Calculated properties

HSE06+D3(BJ) predicts that C6Cl2N2S4 (P2_1/c) has a mean electron effective mass of 1.43 electron masses.

PBEsol predicts that Be3MgSeTe3 (R3m) has a mean electron effective mass of 0.37 electron masses.

PBEsol gives hexagonal gallium phosphide ([1-100]–[0001] shear strain: +3%) (remark: doubtful) a mean electron effective mass of 0.18 electron masses. When unstrained GaP (zincblende, F-43m) is measured, the electron mass is 0.34 m_e.

PBEsol gives Sc3SbIn2F14 (Imm2) (at 5 GPa) a mean electron effective mass of 3.27 electron masses.

r2SCAN predicts that Cs2HgRb2Sb2 (R-3m) ((0001) plane strained biaxially by +1%) has a mean electron effective mass of 0.29 electron masses.

LDA gives α-O (C2/m) a mean electron effective mass of 2.40 electron masses.

AK13 gives akimotoite (MgSiO3) (R-3) (-4.5% uniaxial strain along [1-100], other dimensions held) a mean electron effective mass of 0.48 electron masses.

PBEsol predicts that BiBrClO4SbSr2 (Pm) (under 4 GPa) has a mean electron effective mass of 0.73 electron masses.

HSE06 gives Cd2Mg3O6Zn (P3m1) a mean electron effective mass of 0.40 electron masses.

PBEsol gives Ge4N8SiSn (Pm) ([100]–[010] shear strain: +1.8%) a mean electron effective mass of 0.26 electron masses.

PBEsol gives CdCs2GeTe4 (I-42m) a mean electron effective mass of 0.37 electron masses.

r2SCAN predicts that C6H2Cl2O4 (P2_1/c) (under 6 GPa) has a mean electron effective mass of 2.41 electron masses.

LDA predicts that Ag2CaS2 (P-3m1) (under 20 GPa) has a mean electron effective mass of 0.18 electron masses.

PBEsol gives Ca4Hf3O10 (I4/mmm) a mean electron effective mass of 0.51 electron masses.

LDA gives I4Na2Sn (Cmmm) a mean electron effective mass of 0.38 electron masses.

HISS predicts that CH4N2S (P21/c) (at 8 GPa) has a mean electron effective mass of 0.91 electron masses.

vdW-DF-cx gives Al2InP2Sb (Cm) (remark: doubtful) a mean electron effective mass of 0.35 electron masses.

HSE06 predicts that CsScTe2 (P6_3/mmc) has a mean electron effective mass of 0.52 electron masses.

r2SCAN gives MgGeO3 (R32) a mean electron effective mass of 0.33 electron masses.

r2SCAN predicts that CdMg3S6Zn2 (Cm) has a mean electron effective mass of 0.24 electron masses.

PBEsol predicts that Mn3O6W (R-3) (-0.5% [11-20] uniaxial strain) (remark: not the ground state; doubtful: the gap is so narrow that the bands may be inverted) has a mean electron effective mass of 1.68 electron masses.

r²SCAN+D3(BJ) gives Ba2BiSb3Se8 (Cm) a mean electron effective mass of 0.22 electron masses.

optB88-vdW predicts that GeSSe (Ima2) (cell parameters taken from SiSSe) has a mean electron effective mass of 0.51 electron masses.

rev-vdW-DF2 gives C2CaF6O6S2 (R-3) ((0001) plane strained biaxially by -1.2%) a mean electron effective mass of 0.93 electron masses.